We ran ωB97X-D3(BJ) on the gas-phase protolysis Ga(C2H5)(NH2)2 + NH3 → Ga(NH2)3 + C2H6 and found that its Ga-C distance (reacting bond in the first reactant) is 1.96 Å, its Ga-C Mayer bond order (reacting bond in the first reactant) is 1.03, its Hirshfeld charge on the Ga in the first reactant is 0.52 e, its H-N distance (reacting bond in the second reactant) is 1.01 Å and its H-N Mayer bond order (reacting bond in the second reactant) is 1.00.